r2SCAN+rVV10 run on polar orthorhombic ZrO2 (space group Pca2_1) with compensating V_O on 1.56% of O sites and Al on 6.25% of cation sites, the dopants filling adjacent cation planes normal to the b axis in turn, unstressed, Zr30Al2O63 simulation cell, uniform polarization switching through a tetragonal intermediate structure (remark: not checked against measurements) finished: energy difference between the reversed and initial states at fixed dopant positions = -3.5 meV per formula unit, half of the polarisation reversal 2P_s along the c-axis = 37.0 μC/cm²
G0W0@ωB97X-D3(BJ)//ωB97X-D3(BJ) run on gaseous SeMe(NHMe), name: methyl(methylamido)selenium finished: binding energy of occupied level 7, counted from the highest, with levels of like energy grouped = 14.9 eV, binding energy of occupied level 8, counted from the highest, with levels of like energy grouped = 15.5 eV, binding energy of occupied level 9, counted from the highest, with levels of like energy grouped = 16.3 eV, binding energy of occupied level 10, counted from the highest, with levels of like energy grouped = 19.9 eV
r2SCAN with semicore states run on amorphous In-Ga-Zn-O (In:Ga:Zn = 3:2:1), O atom (bonded to 2 In and 1 Ga at 1.86 to 2.09 Å), undefected host, quenched structure no. 6 (remark: such values missed their lab check; a learned potential made the glass) finished: oxygen-17 quadrupolar coupling C_Q = 4.88 MHz
r2SCAN run on amorphous In-Ga-Zn-O (In:Ga:Zn = 1:2:1), O atom (bonded to 1 In and 2 Ga; 2.84 Å from the defect) at an O vacancy (charge 0; the missing O was bonded to 2 Ga and 1 Zn; nearest metals Ga at 1.6 Å, Ga at 1.9 Å, Zn at 2.6 Å, Ga at 3.0 Å and Ga at 3.1 Å) (remark: not checked against measurements; a learned potential made the glass; with the core hole its sign may differ) finished: initial-state chemical shift of the O 1s binding energy from its mean in the defect-free film = -0.04 eV, initial-state contribution to the O 1s binding energy shift, referenced to the same atom with no defect present = -0.02 eV
PBEsol on HSE06 geometries run on beta-Ga2O3 (C2/m), (C(O)–Fe(Ga)) defect complex, charge +1, spin 2, on the Ga site with 6 O at a mean 2.00 Å and the O site with 3 Ga at a mean 1.87 Å, about Cs symmetry, nucleus: Ga with 3 O at 1.83 to 1.90 Å and 1 C at 1.99 Å, 3.32 Å from the atom with the most spin, mean of 2 alike (remark: may be spin-contaminated) finished: CQ(⁶⁹Ga) = -28.0 MHz, spin-up minus spin-down electron count in the atom's Voronoi cell = 0.009 electrons
r2SCAN+rVV10 run on Zr(NMe2)4 adsorbed on GaN(0001), with OH on three in four of the top Ga atoms and H2O on the rest, molecular adsorption, coverage 0.95 nm⁻² (remark: the slab has an unscreened polarization field; the surface is metastable, as it has a lower form; at best metastable, as a reacted form is lower in r2SCAN+rVV10) finished: deformation energy of the substrate = 0.80 eV, E_def(adsorbate) = 1.07 eV, interaction energy of the deformed adsorbate and surface = -3.09 eV, E_ads,nl (nonlocal dispersion part of the adsorption energy) = -0.89 eV
r2SCAN+rVV10 run on Ru(0001) (clean), band of the in-plane vibration of H bonded to three Ru (2 modes per cell) at the reacting site after the step Me* → CH2* + H* (earlier: Me is adsorbed alone), A_cell = 1.0 nm² (remark: not checked against measurements; the product may have lower forms) finished: per-cell infrared absorption intensity for light polarized normal to the surface = 0.1 km/mol
r2SCAN+rVV10 run on clean (100) face of germanium with p(2×2)-ordered buckled dimers, band of the twist of CH2 bonded to C and N (mixed with the rock of CH3 bonded to C; 4 modes per cell) at the reacting site after the step Hf(NEtMe)4 → Hf(NEtMe)3* + NEtMe*, A_cell = 1.3 nm² (remark: the product may have lower forms) finished: lower end of the band's harmonic frequency range = 1285 cm⁻¹, harmonic wavenumber of the highest mode in the band = 1329 cm⁻¹
HSE06 run on α-Al2O3, (Mg(Al)–Cu(i)) defect complex, charge -1, spin 1/2, about C3 symmetry, nucleus: Al with 3 O at 1.79 Å and 1 Cu at 2.12 Å, with the most spin (remark: this charge is never the stable one) finished: ²⁷Al quadrupolar coupling constant = -16.6 MHz, EFG asymmetry (Vxx − Vyy)/Vzz = 0.00, spin-up minus spin-down electron count in the atom's Voronoi cell = 0.288 electrons, l = 0 projected spin population in the atom's PAW sphere = 0.130 electrons, integrated p spin density inside the atomic PAW sphere = 0.088 electrons, d-orbital spin population in the atom's PAW sphere = 0.007 electrons
r2SCAN run on rutile GeO2, Tc(Ge), total magnetic moment 1 μB for q = +2 and 2 μB for q = +1 finished: generalised configuration coordinate offset ΔQ between the +2 and +1 charge states = 0.80 amu^½ Å, peak atomic displacement for the +2/+1 charge-state pair = 0.04 Å
rev-vdW-DF2 run on AlI3/Al-terminated θ-CuAl2(001) with 2.2 hfac nm⁻² preadsorbed, 1.83 nm² cell, hfac: hexafluoroacetylacetonate (remark: the surface itself rearranges; the layer rearranges into a higher form than its reference, and a lower one may exist; an adsorbed state may be short-lived; the layer has a lower arrangement that the search missed; the search may have missed a lower arrangement of the layer) finished: d_min(I–Al), adsorbate I to surface Al = 2.84 Å, max. Al-I bond length (adsorbate) = 2.66 Å
RPBE on r2SCAN+rVV10 geometries run on polar Pca2_1 HfO2(001) slab between the (110) faces of two molybdenum electrodes shorted together, 8 cation planes thick, bcc Mo strained to fit the film, abrupt single-domain model, polarization counted from cubic fluorite, with 1/2 O removed for each outermost cation at its top interface (remark: not checked against measurements; such voltages were far off in lab checks, mostly with the wrong sign) finished: built-in bias Vbi (TE minus BE electron barrier, D = 0) = -0.73 V